Simulation summary

monoclinic ZrO2 (P21/c), Mn on Zr's site, charge -1, spin 2, about C1 symmetry, nucleus: Zr with 7 O at 2.05 to 2.28 Å, 3.13 Å from the atom with the most spin by PBEsol on HSE06 geometries (remark: hardly checked against measurements for such a metal; the isotropic part lacks core polarization) → Zr-91 spin-dipolar hyperfine constant A_dip (A∥ = A_iso + 2A_dip) -0.49 MHz